DFT results

Within LAK, Pb₃HfZr₂O₉ [Cmmm, no. 65] (remark: doubtful) is found to have a hole mass (harmonic mean over directions) of 2.118 m_e. Within optB88-vdW, CoFe [Amm2, no. 38] is found to have a computed band gap of 0.00 eV. Experimentally, CoFe (phase not stated) has a band gap of 0 eV (metallic, no gap). Pb₂SnHf₃O₉ [P3̄m1, no. 164] was studied in GGA-PBE, where its computed smallest direct gap equals 2.192 eV. Fe2Co2PtNi [P4mm] (+3.6% biaxial strain in the (001) plane) was studied in EAM (force field), where its energy relative to the unstrained cell equals 14.85 meV/atom and its mean in-plane stress, positive in tension equals 5.743 GPa.